r²SCAN + SOC predicts that mobile electrons in Zr(AsO4)F in C2/m, #12 has a Seebeck coefficient at 600 K and a carrier concentration of 1e+18 cm⁻³ of -774 μV/K, a Seebeck coefficient at 600 K and a carrier concentration of 1e+19 cm⁻³ of -576 μV/K, a Seebeck coefficient at 600 K and a carrier concentration of 1e+20 cm⁻³ of -379 μV/K and a Seebeck coefficient at 600 K and a carrier concentration of 1e+21 cm⁻³ of -192 μV/K.

r²SCAN+U predicts that KMn(CO3)F in P-6c2, #188 has an isochoric specific heat capacity (298 K) of 0.728 kJ/(kg K).